Simulation summary

formula  space group  system  functional  average Mössbauer isomer shift (IS) referenced to iridium metal [mm/s]
TiIr$_5$Al$_4$  P4/mmm, No. 123  193Ir nuclear gamma resonance (NGR) spectrum  r²SCAN  -0.04
Mg$_2$Ir$_5$SnB$_2$  P4/mbm, No. 127  193Ir nuclear gamma resonance (NGR) spectrum  r²SCAN  -0.67
NiIr$_5$Zn$_6$  Cmmm, No. 65  193Ir nuclear gamma resonance (NGR) spectrum  r²SCAN  -1.09
Ir$_4$Al$_8$B  I4$_1$/acd, No. 142  193Ir nuclear gamma resonance (NGR) spectrum  r²SCAN  0.49
Zr$_2$FeNiIr$_2$Al$_2$  P-4m2, No. 115  193Ir nuclear gamma resonance (NGR) spectrum  r²SCAN  1.16
ScZr$_2$Ir$_3$  P-3m1, No. 164  193Ir nuclear gamma resonance (NGR) spectrum  r²SCAN  1.45
Sr$_2$NiIr$_3$Ge$_4$  P-4m2, No. 115  193Ir nuclear gamma resonance (NGR) spectrum  r²SCAN  0.61
V2CrNiIr2Al2  P-4m2  193Ir Mössbauer spectrum  r²SCAN  1.10
VRu$_2$Ir  P1, No. 1  193Ir nuclear gamma resonance (NGR) spectrum  r²SCAN  1.26
Fe2Rh3Ir4  C2/m  193Ir Mössbauer spectrum  r²SCAN  0.44
V3Rh2Ir3  Immm  193Ir Mössbauer spectrum  r²SCAN  1.22
Rh$_4$Ir$_3$Cu  C2/m, No. 12  193Ir nuclear gamma resonance (NGR) spectrum  r²SCAN  0.59
Y$_2$RuIr$_3$Ge$_4$  P-4m2, No. 115  193Ir nuclear gamma resonance (NGR) spectrum  r²SCAN  0.47
Zr4Ir3Pt  Pm  193Ir Mössbauer spectrum  r²SCAN  1.87
ScTi$_2$Ir$_9$  P4/mmm, No. 123  193Ir nuclear gamma resonance (NGR) spectrum  r²SCAN  0.72
ZrTi$_2$Ir$_3$  P4/mmm, No. 123  193Ir nuclear gamma resonance (NGR) spectrum  r²SCAN  1.23
Ti$_2$MnIr$_2$AgGa$_2$  P-4m2, No. 115  193Ir nuclear gamma resonance (NGR) spectrum  r²SCAN  0.68
Ce$_5$Ir$_4$  Pnma, No. 62  193Ir nuclear gamma resonance (NGR) spectrum  r²SCAN  2.74
Ti8Ir7Al15  Imm2  193Ir Mössbauer spectrum  r²SCAN  0.89
ZrTiIr2Sb2  Pm  193Ir Mössbauer spectrum  r²SCAN  0.43
Ca$_2$Ir$_2$In$_3$Al  Cm, No. 8  193Ir nuclear gamma resonance (NGR) spectrum  r²SCAN  0.58
Ta$_2$CoNiIr$_2$Zn$_2$  P-4m2, No. 115  193Ir nuclear gamma resonance (NGR) spectrum  r²SCAN  1.33
Y6Ir5Cu  Immm  193Ir Mössbauer spectrum  r²SCAN  1.56
Fe$_2$Ru$_3$Ir$_7$  Fmmm, No. 69  193Ir nuclear gamma resonance (NGR) spectrum  r²SCAN  0.62